Simulation summary

| formula | symmetry | functional | result |
|---|---|---|---|
| trigonal lanthanum aluminum molybdenum oxide La<sub>3</sub>Al<sub>2</sub>MoO<sub>9</sub> | P-3m1 | r2SCAN+U | largest spin moment within a sphere 1.56 μB |
| orthorhombic zirconium manganese boride Zr<sub>2</sub>Mn<sub>5</sub>B<sub>4</sub> | Fmmm | r2SCAN | largest spin moment within a sphere 3.01 μB; best other order less best altermagnet -116 meV per magnetic atom |